With r²SCAN+rVV10, we obtain for trigonal Ga₃GeInTe₇ in P3m1 a formation energy per atom of -0.2 eV per atom.
As measured, CuCl (F-43m) has a formation enthalpy of -134.7 kJ/mol (zincblende, 298 K). Calculations on zinc-blende CuCl in F-43m with PBE+D3(BJ) yield a formation energy per atom of -0.4 eV per atom.
Calculations on a 2D slab of SSe₂Te₃V₃ with PBEsol (remark: doubtful: it includes the strain energy of another functional's geometry) yield a formation energy per atom of -0.5 eV per atom.
With PBEsol+D3(BJ), we obtain for orthorhombic Al₂AsP in Pmn2₁ a formation energy per atom of -0.4 eV per atom.
Calculations on tetragonal iron digermanide in P4/mmm with MACE-MPA-0 (machine-learned potential) yield a formation energy per atom of 0.0 eV per atom.
With MACE-MPA-0 (machine-learned potential), we obtain for hexagonal BrNTc in P-6m2 (remark: doubtful: it includes the strain energy of another functional's geometry) a formation energy per atom of 0.5 eV per atom.
Calculations on orthorhombic Al₄AsPSb₂ in Fmm2 with r2SCAN (remark: doubtful: it includes the strain energy of another functional's geometry) yield a formation energy per atom of -0.4 eV per atom.
With PBEsol, we obtain for orthorhombic O₅SnW in Pmn2₁ (remark: doubtful: it includes the strain energy of another functional's geometry) a formation energy per atom of -1.8 eV per atom.